DFT results

| Formula | Space group | Method | Remark | Result |
|---|---|---|---|---|
| Rb2AsOF5 | I4mm | SCAN | doubtful | hole eff. mass (directional harmonic avg.) 4.156 m₀ |
| BiSb3Se4Te2 | Cm | r2SCAN+D3(BJ) | - | hole eff. mass (directional harmonic avg.) 0.602 m₀; largest normal-mode wavenumber at the simulation cell's Brillouin-zone center 188.6 cm⁻¹; mixing enthalpy with respect to R3m Sb₂Se₂Te and R3m Bi₂Se₂Te 8.149 meV atom⁻¹ |
| RbCdIrCl₆ | P312 | DFT (LDA) | doubtful | hole eff. mass (directional harmonic avg.) 2.289 m₀ |
| K₂RbSc₃S₆ | Cm | DFT-PBEsol | doubtful | hole eff. mass (directional harmonic avg.) 0.565 m₀ |
| ordered AlSe₀.₅S₀.₅ | P2/m | SCAN+rVV10 | - | hole eff. mass (directional harmonic avg.) 0.557 m₀ |
| Ga₇P₅As₂ | R3m | DFT-r2SCAN | - | hole eff. mass (directional harmonic avg.) 0.243 m₀ |
| Na3LiSe2 | P-4m2 | DFT-PBEsol | doubtful | hole eff. mass (directional harmonic avg.) 0.719 m₀ |
| Ag₂MnZrSe₄ | Fmm2 | HISS | doubtful | hole eff. mass (directional harmonic avg.) 1.339 m₀ |